Formula	Symmetry	System	Theory	Remark	Result
zinc-blende SiGe	-	P$_{Si}$–H$_{i}$ complex, atomically ordered alloy	HSE06 hybrid DFT	P_Si–H_i(+2) can rearrange into a lower defect	net spin moment (charge +2) 0 μB
NiGaCr$_{4}$Se$_{8}$ (nickel gallium chromium selenide)	F-43m	(111) surface, terminated by a half layer of Cr over Ga, from the bulk band edges	r2SCAN meta-GGA	-	electron affinity 4.62 eV